Simulation summary

Within rVV10, α-SnO is found to have a single-crystal elastic constant C44 of 23.42 GPa and a ν_VRH of 0.262.

ordered AlAs0.5Sb0.5 (R3m) was studied in PET-MAD-S 1.6+D3(BJ) (machine-learned potential), where its single-crystal elastic constant C44 equals 29.29 GPa, its ν_VRH equals 0.271, its empirical-model Hv equals 4.833 GPa, its vL (polycrystal) equals 5.025 km s⁻¹, its shear sound speed (polycrystalline) equals 2.815 km s⁻¹ and its Debye temperature from elastic wave velocities equals 315.8 K.

Zr2GeSiO8 (I-4) was studied in DFT-PBE, where its single-crystal elastic constant C44 equals 67.48 GPa, its ν_VRH equals 0.319, its vL (polycrystal) equals 7.740 km s⁻¹, its shear sound speed (polycrystalline) equals 3.992 km s⁻¹ and its Debye temperature from elastic wave velocities equals 609.3 K.

Within PET-OMat-S (machine-learned potential), InAuNiSn (P3m1) is found to have a single-crystal elastic constant C44 of 38.58 GPa, a ν_VRH of 0.349, a vL (polycrystal) of 3.511 km s⁻¹, a shear sound speed (polycrystalline) of 1.692 km s⁻¹ and a Debye temperature from elastic wave velocities of 208.1 K.

Nb5C2N3 (P-6m2) was studied in MACE-MPA-0 (machine-learned potential), where its single-crystal elastic constant C44 equals 82.01 GPa and its ν_VRH equals 0.347.

Al2Ta3Ti3C4 (P3m1) was studied in PET-OMAD-S (machine-learned potential), where its single-crystal elastic constant C44 equals 134.3 GPa and its ν_VRH equals 0.222.

Al2NP (R3m) was studied in DFT-PBEsol, where its single-crystal elastic constant C44 equals 45.67 GPa.

Within PET-OMAD-S (machine-learned potential), TiHf3C2N2 (R3m) is found to have a single-crystal elastic constant C44 of 192.7 GPa and a ν_VRH of 0.214.